HfTaCSi (space group R3m) by PBEsol => N(E) within ~0.2 eV of E_F 0.579 states/eV per atom, average Fermi velocity 4.416 10⁵ m/s
InSb3Se6, two-dimensional structure by PBEsol (remark: doubtful) => electron affinity χ 4.74 eV
lithium iron osmium oxide Li4FeOsO6 (space group C2) by PBE+U => V/N 9.3 Å^3/atom
magnesium cadmium tin oxide MgCd2SnO4 (space group Amm2) by PBE => V/N 15.6 Å^3/atom
AuSbS2 (space group C2/m) by PET-MAD-S 1.6 (machine-learned potential) => formation energy -0.04 eV atom⁻¹
GeSe2 (germanium diselenide), two-dimensional structure by r²SCAN => softest optical mode frequency at q = 0 (negative if unstable) 103.8 1/cm
AgInTe2 (silver indium telluride) (space group P-4m2), under 1 GPa pressure by PBEsol => calculated bandgap energy 0.00 eV; vs measured: AgInTe2 (I-42d) at ambient pressure: band gap = 1.0 eV (bulk)
SnReS2Se2 (space group P3m1), +1.5% biaxial strain in the (0001) plane by r²SCAN => calculated bandgap energy 0.00 eV